## Li4CuCl5 (I4/m)
r2SCAN+rVV10 results
formation enthalpy: -1.79 eV per atom

## CsZnScTe3 (Cmcm)
r2SCAN+rVV10 results
formation enthalpy: -1.20 eV per atom

## TlAsF6 (R-3)
r²SCAN results
formation enthalpy: -2.34 eV per atom

## Pd(IO3)2 (P-1)
r²SCAN results
formation enthalpy: -0.27 eV per atom

## MoWO6 (Pnma, #62)
r²SCAN results
formation enthalpy: -2.10 eV per atom

## PtCs2As2 (Cmcm, #63)
r2SCAN+rVV10 results
formation enthalpy: -0.65 eV per atom

## BeCN2 (Pnma, #62)
r2SCAN+rVV10 results
formation enthalpy: -0.60 eV per atom

## PrYThAl4 (Imm2)
r²SCAN results
formation enthalpy: -0.46 eV per atom

## Ni2ThH2 (P6/mmm, #191)
r2SCAN+rVV10 results
formation enthalpy: -0.40 eV per atom

## PaCsO3 (Cmmm, #65)
r2SCAN+rVV10 results
formation enthalpy: -3.33 eV per atom

## RhLaGe3 (I4mm, #107)
r²SCAN results
formation enthalpy: -0.80 eV per atom

## Ga16Ni2Sc4H (I4mm, #107), spin polarisation off
r²SCAN results
formation enthalpy: -0.43 eV per atom

## FeMnZrSi2 (I-4m2, #119)
r²SCAN results
formation enthalpy: -0.60 eV per atom

## scheelite calcium tungstate
PBE results
formation enthalpy: -2.66 eV per atom
lab value: formation enthalpy -392.5 kcal/mol, or -2.837 eV/atom (298 K)

## Mg2Zr3 (P-3m1)
r²SCAN results
formation enthalpy: 0.05 eV per atom

## Rb3GdO3 (C2/m)
r²SCAN results
formation enthalpy: -2.03 eV per atom